TASK predicts that Al_Zr near the a-ZrO2/a-Al2O3 interface (8-coordinated site (all O) in amorphous ZrO2, 2.7 Å away from interface 1) (remark: one site in one model; a metastable level in HSE06; not converged with the cell's size; the same calculation in HSE06 missed its lab check) has a defect level (0/-1) above EV of a-ZrO2 of 0.38 eV.